[r2SCAN+rVV10] InSnSiOx glass (In:Sn:Si = 56:26:18) (remark: a learned potential made the glass): harmonic heat capacity (500 K) = 0.467 J/(g K), harmonic heat capacity (600 K) = 0.484 J/(g K)
[r2SCAN+rVV10] TaNbLaOx glass (Ta:Nb:La = 62:24:14) (remark: a learned potential made the glass): harmonic heat capacity (500 K) = 0.386 J/(g K), harmonic heat capacity (600 K) = 0.400 J/(g K)
[r2SCAN+rVV10] Si-Ca-O-N glass (cation ratio Si:Ca = 86:14, N/(N+O) = 0.25) (remark: a learned potential made the glass): harmonic heat capacity (100 K) = 0.244 J/(g K), harmonic heat capacity (150 K) = 0.394 J/(g K), harmonic heat capacity (200 K) = 0.521 J/(g K), harmonic heat capacity (250 K) = 0.628 J/(g K), harmonic heat capacity (300 K) = 0.718 J/(g K), harmonic heat capacity (400 K) = 0.854 J/(g K)
[r2SCAN+rVV10] BPAlOx glass (B:P:Al = 59:23:18) (remark: a learned potential made the glass): harmonic heat capacity (500 K) = 1.09 J/(g K), harmonic heat capacity (600 K) = 1.18 J/(g K)
[r2SCAN+rVV10] Ge–Se–S glass (26 at.% Ge, 52 at.% Se and 22 at.% S) (remark: a learned potential made the glass): harmonic heat capacity (500 K) = 0.361 J/(g K), harmonic heat capacity (600 K) = 0.364 J/(g K)
[DFT-r2SCAN] Fe–Ge–B glass (80 at.% Fe, 8 at.% Ge and 12 at.% B) (remark: a learned potential made the glass): harmonic heat capacity (500 K) = 0.459 J/(g K), harmonic heat capacity (600 K) = 0.466 J/(g K)
[DFT-r2SCAN] Ni–Ta glass (57 at.% Ni and 43 at.% Ta) (remark: a learned potential made the glass): harmonic heat capacity (100 K) = 0.144 J/(g K), harmonic heat capacity (150 K) = 0.180 J/(g K), harmonic heat capacity (200 K) = 0.197 J/(g K), harmonic heat capacity (250 K) = 0.206 J/(g K), harmonic heat capacity (300 K) = 0.211 J/(g K), harmonic heat capacity (400 K) = 0.217 J/(g K)
[r2SCAN+rVV10] Si–C–O–H glass (15 at.% Si, 51 at.% C, 5 at.% O and 29 at.% H, 2.197 g/cc) (remark: a learned potential made the glass): harmonic heat capacity (100 K) = 0.215 J/(g K), harmonic heat capacity (150 K) = 0.388 J/(g K), harmonic heat capacity (200 K) = 0.556 J/(g K), harmonic heat capacity (250 K) = 0.716 J/(g K), harmonic heat capacity (300 K) = 0.864 J/(g K), harmonic heat capacity (400 K) = 1.12 J/(g K)
[r2SCAN+rVV10] hafnium zirconium titanium oxide glass (Zr/(Hf+Zr+Ti) = 0.4, Ti/(Hf+Zr+Ti) = 0.13) (remark: a learned potential made the glass): harmonic heat capacity (100 K) = 0.139 J/(g K), harmonic heat capacity (150 K) = 0.216 J/(g K), harmonic heat capacity (200 K) = 0.277 J/(g K), harmonic heat capacity (250 K) = 0.322 J/(g K), harmonic heat capacity (300 K) = 0.355 J/(g K), harmonic heat capacity (400 K) = 0.397 J/(g K)
[r2SCAN+rVV10] InSnSiOx glass (In:Sn:Si = 49:37:14) (remark: a learned potential made the glass): harmonic heat capacity (100 K) = 0.167 J/(g K), harmonic heat capacity (150 K) = 0.245 J/(g K), harmonic heat capacity (200 K) = 0.306 J/(g K), harmonic heat capacity (250 K) = 0.353 J/(g K), harmonic heat capacity (300 K) = 0.387 J/(g K), harmonic heat capacity (400 K) = 0.433 J/(g K)
[r2SCAN+rVV10] amorphous Hf38Zr29La21Mg12 oxynitride with 40% N (remark: a learned potential made the glass): harmonic heat capacity (100 K) = 0.140 J/(g K), harmonic heat capacity (150 K) = 0.207 J/(g K), harmonic heat capacity (200 K) = 0.258 J/(g K), harmonic heat capacity (250 K) = 0.296 J/(g K), harmonic heat capacity (300 K) = 0.323 J/(g K), harmonic heat capacity (400 K) = 0.357 J/(g K)
[r2SCAN+rVV10] SiKPOx glass (Si:K:P = 57:30:13) (remark: a learned potential made the glass): harmonic heat capacity (500 K) = 0.918 J/(g K), harmonic heat capacity (600 K) = 0.970 J/(g K)